Simulation summary

An O atom (in CH5OSi; bonded to H and Si; accepting an H bond from O) of the adsorbed product of the step O-SiHMe(OEt)* + H2O → O-SiHMe(OH)* + EtOH (earlier: SiHMe(OEt)2 binds at O-H and loses OEt as EtOH) on OH-terminated amorphous SiO₂ (4.1 OH nm⁻²) (adsorbate coverage of 0.69 per nm²) was studied in r²SCAN+rVV10 (remark: one small patch, and a learned potential made the glass; the surface is metastable, as it has a lower form; the product may have lower forms), where its r(O-H) equals 0.96 Å, its r(O-Si) equals 1.66 Å, its acceptor···H separation in the H bond accepted from O–H equals 1.73 Å and its height h above the top non-H atom of the adsorbate-free slab equals -0.7 Å.
An ordered monolayer of the amine C12H27N (R-NH2 → RNH2*, R = dodecyl) on bare (111)-oriented iridium surface (areal density 3.93 nm⁻², 1-molecule supercell) was studied in BEEF-vdW on rev-vdW-DF2 geometries (remark: not checked against measurements), where its WF of the uncoated surface equals 5.72 eV.